First-principles data

According to PBEsol, the band of the skeletal bend at N bonded to two C and Si (mixed with the torsion of CH3 bonded to C; skeletal bend at CH2 bonded to C and N; the lower in wavenumber of 2 such; one mode per cell) at the reacting site before the step O-H* + O-SiH2(NEt2)* → (O)2SiH2* + HNEt2 (earlier: SiH2(NEt2)2 binds at O-H and loses NEt2 as HNEt2) on amorphous InGaZnO4 with 6.9 OH per nm² (1.2 nm² cell) (remark: not checked against measurements; one small patch, and a learned potential made the glass) has an I$_{IR}$ per cell (E ⊥ surface) of 0.0 km/mol.